With PBE, we obtain for Pb on the Sn site (PbSn) in C15b MgCu4Sn (1 in 4) a density of states within about 0.4 eV of the Fermi energy of 0.201 states/eV per atom.
Calculations on Fe4 Tb1 Y1 (space group F-43m, no. 216) with PBEsol (remark: doubtful) yield a density of states within about 0.4 eV of the Fermi energy of 1.910 states/eV per atom and a spin polarization around the Fermi energy of -56.44 %.
Calculations on a neutral O interstitial in tetragonal WSi2 (space group I4/mmm) (27-atom cell) with r2SCAN yield a density of states within about 0.4 eV of the Fermi energy of 0.160 states/eV per atom.
With PBEsol, we obtain for a neutral Si vacancy (next to 3 Mo, 2 Si and 4 Ti) in TiMoSi2 (space group Pmn21) (32-atom cell) a density of states within about 0.4 eV of the Fermi energy of 0.649 states/eV per atom.
With r2SCAN, we obtain for A15 V3Si (remark: doubtful) a density of states within about 0.4 eV of the Fermi energy of 1.092 states/eV per atom.
Calculations on O8 Ti3 V1 (space group C222, no. 21) with LDA (remark: doubtful) yield a density of states within about 0.4 eV of the Fermi energy of 0.296 states/eV per atom and a spin polarization around the Fermi energy of 74.52 %.
With BLYP, we obtain for a neutral Ag-on-Li antisite defect (AgLi) (next to 4 Ag and 4 Li) in Ag1 In1 Li2 (space group F-43m, no. 216) (32-atom cell) a density of states within about 0.4 eV of the Fermi energy of 0.333 states/eV per atom.
Calculations on Al on the Be site (AlBe) in antifluorite Be2B (1 in 32) with PBEsol yield a density of states within about 0.4 eV of the Fermi energy of 0.255 states/eV per atom.
With PBEsol, we obtain for Th2CoAu3 (space group P-6m2) a density of states within about 0.4 eV of the Fermi energy of 1.035 states/eV per atom, a spin polarization around the Fermi energy of -28.32 % and a largest local spin magnetic moment μ_spin of 1.103 Bohr magnetons.
Calculations on WRe3O12 (space group Pmm2) with rev-vdW-DF2 (remark: doubtful) yield a density of states within about 0.4 eV of the Fermi energy of 0.338 states/eV per atom.
Calculations on a neutral Mo vacancy in WMoGe2Si2 (space group C2/m) (36-atom cell) with r2SCAN yield a density of states within about 0.4 eV of the Fermi energy of 0.151 states/eV per atom.
With PBE, we obtain for a neutral C-on-Ge antisite defect (CGe) (next to 1 C) in C1 Ge5 (space group P-62m, no. 189) (36-atom cell) a density of states within about 0.4 eV of the Fermi energy of 0.109 states/eV per atom.
With PBE, we obtain for Al on the Ni site (AlNi) (site 6 of 6) in Ge1 Ni6 Pt2 Si7 (space group Pm, no. 6) (8.33% Al) a density of states within about 0.4 eV of the Fermi energy of 0.370 states/eV per atom.
Calculations on N1 Ti1 with TPSS yield a density of states within about 0.4 eV of the Fermi energy of 0.410 states/eV per atom.
Calculations on Sb on the Te site (SbTe) (site 3 of 4) in Mo1 Se1 Te1 (space group Pm, no. 6) (12.5% Sb) with rev-vdW-DF2 yield a density of states within about 0.4 eV of the Fermi energy of 0.409 states/eV per atom.
Calculations on a neutral Si-on-Ge antisite defect (SiGe) in C1 Ge1 Si4 (space group Imm2, no. 44) (30-atom cell) with PBE yield a density of states within about 0.4 eV of the Fermi energy of 0.061 states/eV per atom.
Calculations on Hf2SnTe6 (space group P-3m1) with PBE+D3(BJ) yield a density of states within about 0.4 eV of the Fermi energy of 0.354 states/eV per atom.
Calculations on Ni1 Ru1 Si2 Zr1 (space group I-4m2, no. 119) with PBEsol yield a density of states within about 0.4 eV of the Fermi energy of 0.508 states/eV per atom.
With PBEsol, we obtain for Pt on the Co site (PtCo) in CaF2-type CoSi2 (1 in 8) a density of states within about 0.4 eV of the Fermi energy of 0.320 states/eV per atom.
Calculations on Mo1 Si4 W1 (space group Imma, no. 74) with PBEsol yield a density of states within about 0.4 eV of the Fermi energy of 0.120 states/eV per atom, a polycrystalline shear modulus in the Voigt-Reuss-Hill approximation of 196.3 GPa and an E_Hill of 456.8 GPa.
Calculations on MgZn2-type ZrOs2 with r2SCAN yield a density of states within about 0.4 eV of the Fermi energy of 0.866 states/eV per atom.
Calculations on LaIrSi3 (space group I4mm) with vdW-DF-cx yield a density of states within about 0.4 eV of the Fermi energy of 0.317 states/eV per atom.
Calculations on O on the N site (ON) (site 4 of 4) in Mo3 N4 Ta3 (space group P4mm, no. 99) (5% O) with PBE yield a density of states within about 0.4 eV of the Fermi energy of 0.333 states/eV per atom.
With LDA, we obtain for Nb on the W site (Nb_{W}) in Se4 V1 W1 (space group P-6m2, no. 187) (1 in 4) a density of states within about 0.4 eV of the Fermi energy of 0.498 states/eV per atom, a spin polarization around the Fermi energy of -11.10 %, a net spin magnetic moment per cell of 2.747 Bohr magnetons and a largest local spin magnetic moment μ_spin of 0.643 Bohr magnetons.
Calculations on Au4 Cu1 In1 Ni6 (space group Pmm2, no. 25) with PBE yield a density of states within about 0.4 eV of the Fermi energy of 0.874 states/eV per atom.
With LDA, we obtain for a sheet of SiTe2 a density of states within about 0.4 eV of the Fermi energy of 0.454 states/eV per atom.
Calculations on a neutral V vacancy in MoVS4 (space group P-6m2) (24-atom cell) with PBEsol yield a density of states within about 0.4 eV of the Fermi energy of 0.299 states/eV per atom, a net spin magnetic moment per cell of 0.000 Bohr magnetons and a largest local spin magnetic moment μ_spin of 0.000 Bohr magnetons.
Calculations on N on the C site (NC) (site 4 of 4) in C4 Ge2 Si5 Sn1 (space group P3m1, no. 156) (1 in 12) with PBE yield a density of states within about 0.4 eV of the Fermi energy of 0.194 states/eV per atom.
With LDA, we obtain for Mo1 Nb1 (space group R-3m, no. 166) a density of states within about 0.4 eV of the Fermi energy of 0.655 states/eV per atom.
Calculations on a neutral Se-on-S antisite defect (SeS) in Pd1 S1 Se1 (space group P21/c, no. 14) (24-atom cell) with PBEsol yield a density of states within about 0.4 eV of the Fermi energy of 0.224 states/eV per atom.
Calculations on a neutral Hf-on-Ti antisite in Hf2AlTiC4 (space group Pmmm) (32-atom cell) with LDA yield a density of states within about 0.4 eV of the Fermi energy of 0.295 states/eV per atom.
With PBE, we obtain for Nb substituting for Ti in TiSi (space group Cmmm) (under +1.2% of biaxial strain in the (100) plane, 1 in 16) a density of states within about 0.4 eV of the Fermi energy of 0.577 states/eV per atom.